DFT results

compound, space group, system, functional, remark, result
scission of Rh(CH2CHCH2)(CO)2* into Rh(CH2CHCH)(CO)2* and H* on Si-terminated MnP-type RhSi(011) (cell axes ordered b < a < c), -, -, RPBE//rev-vdW-DF2, "a lower path, on which other bonds change too, may exist", E_a from the adsorbed reactant 1.22 eV; TS energy vs. gas-phase reactant 0.18 eV
InGaZnO4 (indium gallium zinc oxide), P2/m, "tungsten incorporated on the gallium sublattice (WGa), ordered-cation model, ground-state structure for each q", hybrid DFT (HSE06), not checked against measurements, "trace of the relaxation volume tensor for q = +3, E_F at the VBM 16.9 Å^3; relaxation volume in charge state +3 with the Fermi level at the conduction band minimum 28.0 Å^3; strain derivative of the defect formation energy, dE_f/dε, for biaxial tension in the (001) plane, q = +3, E_F at the VBM 103 meV/%; strain derivative of the defect formation energy under uniaxial tension along [100], charge state +3, Fermi level at the VBM 1 meV/%"
CHCHO(a) → HCO(a) + CH(a) on the nickel (111) surface, -, -, r2SCAN+rVV10//rev-vdW-DF2, not checked against measurements, ΔE_rxn (species adsorbed separately) 0.40 eV
C on the Si sublattice at the (011) twin in C54 TiSi2, -, "3.53 solute atoms nm⁻², cell setting with a shortest and c longest", PBEsol + Landauer transport, the same calculation in r2SCAN missed its lab check on pure metals' clean boundaries, solute-induced increase in specific grain boundary resistance 0.153 fΩ m²; areal resistance 0.931 fΩ m²; average probability of electron reflection 36.3 %; Landauer G/A 0.3897 ×10¹⁵ S/m²
elementary step MoOCl4* → MoCl4* + O* on H-covered Mo(321) with 10.8 preadsorbed H atoms per nm², -, 1.11 nm² of surface per periodic cell, harmonic transition-state theory on optB88-vdW//rev-vdW-DF2, "the same calculation in rev-vdW-DF2 missed its lab check on clean surfaces' barriers; the barrier may be too high, as the path starts above the reactants' lowest state; the layer rearranges into a higher form than its reference, and a lower one may exist; may be too fast, as any rise to the separated fragments isn't counted; further bonds break past the saddle", "log₁₀ of the reaction probability per gas-surface collision at 300 °C, without blocking by the layer 0.0"
Y substituting for Hf paired with an O vacancy at the 180° domain wall on (010) in polar orthorhombic (Pca2₁) HfO2, -, "DW with no tetragonal-mode reversal or polar-layer shift, charge state +1, complex at (0, 0, 0) and (-0.25, -0.25, 0.25) of the nonpolar parent, 3-coordinate O site, 53 Å² of DW per complex", r2SCAN+rVV10, "not checked against measurements; the wall slides freely from some places; uncorrected for its images' field, which can attract the wall", "binding energy of the defect to the domain wall, positive for attraction 1.251 eV"
AlN(10-10) slab with a single H adsorbed on every top-layer N and a single NH2 on every top-layer Al, -, "band of the bend of NH bonded to three Al (the higher in wavenumber of 2 such; 2 modes per cell) at the reacting site before the step N-H* + SiMe3(NMe2) → N-SiMe3* + HNMe2, cell covering 0.9 square nanometres", r2SCAN+rVV10, -, intensity-weighted band centre (harmonic) 982 cm⁻¹; harmonic frequency with H replaced by D 756 cm⁻¹
4H-CSi, -, "oxygen incorporated on the carbon sublattice (OC), 4H structure, neutral off-center O_C(h), direction-averaged", r2SCAN + T-matrix and Boltzmann transport, "this method missed its lab check; rough, as a distortion around the defect is nearly unstable", defect concentration for a 10% reduction in lattice thermal conductivity at 300 K 1.7e+18 cm^-3; defect concentration for a 50% reduction in lattice thermal conductivity at 300 K 2.7e+19 cm^-3